4H-germanium, (10-11) surface plane, 7.6 Å layer with hydrogen surface passivation by r2SCAN → valence band maximum below the vacuum level 4.71 eV
AlInZnZr in Pmmm, Au-on-Zn substitution (AuZn), site fraction 1/8 by MACE-MPA-0 (machine-learned potential) → energy of substitution -0.42 eV
FeNi2 in I4/mmm by PET-OMat-S (machine-learned potential) (remark: without LO-TO splitting) → ω_max(Γ) 281 1/cm
TcP3 in Pnma by PET-OMat-S (machine-learned potential) → enthalpy of formation -0.48 eV atom⁻¹
Ni8Sn2Sb in Immm, (001) surface, 10.9 Å film by HSE06 (remark: doubtful: it includes the strain energy of another functional's geometry) → surface energy γ 1.81 J m⁻²
V2CSi in P63/mmc, neutral Si-on-V antisite, 32-atom cell, from the pure elements by r2SCAN → energy of formation 3.78 eV
N3Ti2Zr in P-3m1, neutral Zr monovacancy (VZr), 48-atom supercell, referenced to the pure elements by GAM (remark: doubtful: it includes the strain energy of another functional's geometry) → energy of formation 1.66 eV
Al2CuRu in Fm-3m, (110) surface plane, d_slab = 4.2 Å by r2SCAN → work function φ 4.51 eV
Fe15GaAl4 in P4/mmm by r2SCAN → unit cell dimension a 3.633 Å, lattice parameter c 18.30 Å
HfO6Pt2 in P-31m, (10-10) surface plane, d_slab = 13.5 Å by vdW-DF3-opt2 (remark: doubtful: it includes the strain energy of another functional's geometry) → surface energy γ 2.64 J m⁻²
Al3GaSb4 in I-42m, Bi-on-Sb substitution (BiSb), site fraction 1/20 by CAM-B3LYP+SOC → calculated widest DOS gap near the Fermi level EF 3.610 eV, calculated highest occupied to lowest unoccupied eigenvalue gap 3.610 eV
AgBa2CIr in P4/mmm, neutral Ir monovacancy (VIr), supercell of 30 atoms by PBEsol → D(E) averaged from about 0.4 eV below to about 0.4 eV above EF 0.514 states/eV per atom
BaAuAl2Ge in I4mm by HSE06 → D(E) averaged from about 0.2 eV below to about 0.2 eV above EF 0.239 states/eV per atom
Bi2SSc2Sr2 in I4/mmm, (100) surface plane, d_slab = 9.7 Å by PBEsol → work function φ 2.88 eV
GaSiZr4 in I422 by WC → calculated band gap 0.00 eV
AlCuPdZn in P4mm, (110) surface plane, d_slab = 12.9 Å by TASK → work function φ 4.50 eV